r²SCAN predicts that TcAl12 (Im-3) has a Tc 4d orbital occupancy per atom of 6.5, an occupied Tc 4d band centre relative to EF of -2.61 eV, an Al 3p orbital occupancy per atom of 2.1 and an occupied Al 3p band centre relative to EF of -4.12 eV.
r²SCAN+U gives hedenbergite (CaFeSi2O6) a rate of change of the band gap with pressure of 9.5 meV/GPa, a computed dE_g/d ln V of -1.07 eV, a computed slope of the minimum direct gap vs. ln(V/V0) of -0.99 eV, a d ln M/d ln V of 0.02 and a bulk modulus (K) of 112 GPa. When it is measured, the bulk modulus is 118 GPa (hedenbergite, adiabatic).
r²SCAN predicts that ScHf2Fe (Cmcm, no. 63) has an atomic volume of 19.8 Å3/atom.
r²SCAN predicts that MgZnAl2 (I-4m2) has a Re(ε) at 633 nm of -41 and an imaginary permittivity ε″ at 633 nm of 37.
r²SCAN+rVV10 predicts that Tl4Sc3NpTe8 (R-3m, no. 166) has a formation enthalpy of -1.05 eV/atom.
r²SCAN gives Eu3GdAl8 (R3m, no. 160) a plasma energy ħω_p of 2.69 eV, a root-mean-square Fermi velocity of 3.24 ×10⁵ m/s, a ρλ of 23.4 ×10⁻¹⁶ Ω m², a smallest principal plasma frequency of 1.71 eV, a ħω_p (max) of 3.06 eV and a product of bulk resistivity and mean free path (ρ0λ) along the optimal axis of 18.6 ×10⁻¹⁶ Ω m².
r²SCAN+rVV10 gives C15H14CoN2O4 (P-1, no. 2) a bulk elastic modulus of 21 GPa.
r²SCAN+SOC predicts that BaZn2(SeO3)2Cl2 (R-3m) has an energy separation of the spin-split valence bands of 0.00 meV, a coefficient α of the SOC-induced valence-band spin splitting of 0.00 eV Å, a conduction-band spin splitting of 0.00 meV and a k-linear conduction-band spin-splitting coefficient of 0.00 eV Å.